Computed values

With GGA-PBEsol, we obtain for randomly distributed Au vacancies in cubic AuAl<sub>2</sub> (No. 225) (Au-site fraction 17%, overall site fraction 5.8/100) (remark: many defects may have changed form on relaxing) a smallest nearest-neighbour separation between gold atoms of 3.91 Å, a shortest Au–Al distance of 2.50 Å and a smallest nearest-neighbour separation between aluminum atoms of 2.58 Å.